formula  system  theory  remark  result
OH adsorbed on bare TaC(100)  coverage 0.78 per nm², intact  r2SCAN+rVV10  -  deformation energy of the surface 0.85 eV; deformation energy of the adsorbate 0.01 eV; interaction energy of the deformed adsorbate and surface -4.98 eV; nonlocal dispersion term of the adsorption energy -0.08 eV; zero-point energy change on adsorption 0.11 eV; highest harmonic wavenumber of the adsorbate 3864 cm-1
Pt(MeCp)Me3 adsorbed on bare Ta(110)  coverage 0.81 per nm², intact  r2SCAN+rVV10  partly dissociated, with a bond stretched by over 18%; at best metastable, as a reacted form is lower in r2SCAN+rVV10  deformation energy of the surface 0.44 eV; deformation energy of the adsorbate 4.07 eV; interaction energy of the deformed adsorbate and surface -7.46 eV; nonlocal dispersion term of the adsorption energy -0.93 eV
W(NtBu)2(NMe2)2 adsorbed on amorphous Al2O3 with 7.2 F per nm²  undissociated, 0.45 molecules/nm²  r2SCAN+rVV10  one small patch, and a learned potential made the glass; the surface is metastable, as it has a lower form  deformation energy of the surface 1.59 eV; deformation energy of the adsorbate 0.96 eV; interaction energy of the deformed adsorbate and surface -4.88 eV; nonlocal dispersion term of the adsorption energy -0.89 eV
HCOOH adsorbed on single-layer WS2 without a substrate  undissociated, 0.72 molecules/nm²  r2SCAN+rVV10  -  deformation energy of the surface 0.00 eV; deformation energy of the adsorbate 0.00 eV; interaction energy of the deformed adsorbate and surface -0.24 eV; nonlocal dispersion term of the adsorption energy -0.14 eV; zero-point energy change on adsorption 0.01 eV; highest harmonic wavenumber of the adsorbate 3580 cm-1
SiH3(NMe2) adsorbed on bare tetragonal W2N(001), of the β-Mo2N type  undissociated, 0.68 molecules/nm²  r2SCAN+rVV10  partly dissociated, with a bond stretched by over 18%; the surface is metastable, as it has a lower form; at best metastable, as a reacted form is lower in r2SCAN+rVV10  deformation energy of the surface 0.44 eV; deformation energy of the adsorbate 3.75 eV; interaction energy of the deformed adsorbate and surface -7.01 eV; nonlocal dispersion term of the adsorption energy -0.60 eV
ZnEt2 adsorbed on bare anatase TiO2(001)  coverage 0.78 per nm², intact  r2SCAN+rVV10  the real surface's reconstruction is left out; the surface is metastable, as it has a lower form; at best metastable, as a reacted form is lower in r2SCAN+rVV10; a bond of the surface opens  deformation energy of the surface 0.90 eV; deformation energy of the adsorbate 1.47 eV; interaction energy of the deformed adsorbate and surface -4.01 eV; nonlocal dispersion term of the adsorption energy -0.44 eV
adsorption system of C2H6 on hydroxylated In2O3(111) (bixbyite), 3.4 bridging OH nm^-2  undissociated, 0.56 molecules/nm²  r2SCAN+rVV10  -  deformation energy of the surface 0.00 eV; deformation energy of the adsorbate 0.01 eV; interaction energy of the deformed adsorbate and surface -0.40 eV; nonlocal dispersion term of the adsorption energy -0.22 eV
N2 adsorbed on 4H-SiC(0001) with monolayer H termination of the top Si atoms  undissociated, 1.02 molecules/nm²  r2SCAN+rVV10  -  deformation energy of the surface 0.00 eV; deformation energy of the adsorbate 0.00 eV; interaction energy of the deformed adsorbate and surface -0.07 eV; nonlocal dispersion term of the adsorption energy -0.06 eV; zero-point energy change on adsorption 0.01 eV; highest harmonic wavenumber of the adsorbate 2426 cm-1
O2 on the bare nickel (100) surface  undissociated, 1.04 molecules/nm²  r2SCAN+rVV10  at best metastable, as a reacted form is lower in r2SCAN+rVV10  deformation energy of the surface 0.08 eV; deformation energy of the adsorbate 0.70 eV; interaction energy of the deformed adsorbate and surface -1.93 eV; nonlocal dispersion term of the adsorption energy -0.16 eV; zero-point energy change on adsorption 0.02 eV; highest harmonic wavenumber of the adsorbate 914 cm-1
octafluorocyclobutane adsorbed on hydroxylated bixbyite Y2O3(111), with 3.1 bridging OH per nm²  undissociated, 0.52 molecules/nm²  r2SCAN+rVV10  -  deformation energy of the surface 0.01 eV; deformation energy of the adsorbate 0.03 eV; interaction energy of the deformed adsorbate and surface -0.63 eV; nonlocal dispersion term of the adsorption energy -0.33 eV
N2O on fluorinated r-SnO2(110) with terminal and bridging F densities of 4.7 and 4.7 nm⁻²  undissociated, 0.78 molecules/nm²  r2SCAN+rVV10  -  deformation energy of the surface 0.01 eV; deformation energy of the adsorbate 0.00 eV; interaction energy of the deformed adsorbate and surface -0.31 eV; nonlocal dispersion term of the adsorption energy -0.13 eV; zero-point energy change on adsorption 0.02 eV; highest harmonic wavenumber of the adsorbate 2357 cm-1
O3 on hexagonal La2O3(0001) after fluorination, bearing 15.0 F per square nanometre  undissociated, 0.83 molecules/nm²  r2SCAN+rVV10  one of several forms of this termination; the surface is metastable, as it has a lower form; a bond of the surface opens  deformation energy of the surface 2.11 eV; deformation energy of the adsorbate 0.62 eV; interaction energy of the deformed adsorbate and surface -3.45 eV; nonlocal dispersion term of the adsorption energy -0.19 eV; zero-point energy change on adsorption 0.03 eV; highest harmonic wavenumber of the adsorbate 1193 cm-1
NO on (2×1) Si0.5Ge0.5(100) with the dimer dangling bonds saturated by chlorine, one Cl per dimer atom  undissociated, 0.82 molecules/nm²  r2SCAN+rVV10  the gap nearly closes, so it's sensitive to the cell and method; one random arrangement of the alloy; at best metastable, as a reacted form is lower in r2SCAN+rVV10  deformation energy of the surface 0.04 eV; deformation energy of the adsorbate 0.00 eV; interaction energy of the deformed adsorbate and surface -0.17 eV; nonlocal dispersion term of the adsorption energy -0.11 eV; zero-point energy change on adsorption 0.02 eV; highest harmonic wavenumber of the adsorbate 1892 cm-1
H2Se adsorbed on bare C54-TiSi2(001)  coverage 0.64 per nm², intact  r2SCAN+rVV10  the thin slab distorts; the surface is metastable, as it has a lower form; at best metastable, as a reacted form is lower in r2SCAN+rVV10  deformation energy of the surface 0.02 eV; deformation energy of the adsorbate 0.00 eV; interaction energy of the deformed adsorbate and surface -0.95 eV; nonlocal dispersion term of the adsorption energy -0.19 eV; zero-point energy change on adsorption 0.06 eV; highest harmonic wavenumber of the adsorbate 2339 cm-1
CHF3 on the bare palladium (111) surface  undissociated, 0.95 molecules/nm²  r2SCAN+rVV10  -  deformation energy of the surface 0.00 eV; deformation energy of the adsorbate 0.00 eV; interaction energy of the deformed adsorbate and surface -0.32 eV; nonlocal dispersion term of the adsorption energy -0.20 eV; zero-point energy change on adsorption 0.00 eV; highest harmonic wavenumber of the adsorbate 3000 cm-1
CO on fluorinated MgO(111) carrying 13.1 bridge-bonded F per nm²  undissociated, 1.09 molecules/nm²  r2SCAN+rVV10  -  deformation energy of the surface 0.00 eV; deformation energy of the adsorbate 0.00 eV; interaction energy of the deformed adsorbate and surface -0.10 eV; nonlocal dispersion term of the adsorption energy -0.07 eV; zero-point energy change on adsorption 0.01 eV; highest harmonic wavenumber of the adsorbate 2191 cm-1